{"formula": "[Ru(CH2N5)(OH)(H2O)4] in water", "case": "octahedral, singlet, ligand bound by 1 ring N; ligand, in any protonation state: 5-aminotetrazolate", "xc": "B3LYP-D4/C-PCM with 12 explicit outer waters", "mean Ru–N_ring bond distance [angstrom]": 2.000, "Ru–O(H) bond length (avg.) [angstrom]": 2.111, "average Ru–OH₂ bond length [angstrom]": 2.172, "number of H-bonds donated by the solute to the outer waters": 7, "no. of H-bonds accepted from outer H₂O": 9}
{"formula": "[Ru(C3H4N2)2(OH)(H2O)3]²⁺ complex in water", "case": "octahedral, doublet, ligand bound by 2 ring N, protonated at ring N ×2; ligand, in any protonation state: imidazole", "xc": "B3LYP-D4/C-PCM with 12 explicit outer waters", "mean Ru–N_ring bond distance [angstrom]": 2.031, "Ru–O(H) bond length (avg.) [angstrom]": 1.972, "average Ru–OH₂ bond length [angstrom]": 2.120, "number of H-bonds donated by the solute to the outer waters": 9, "no. of H-bonds accepted from outer H₂O": 3}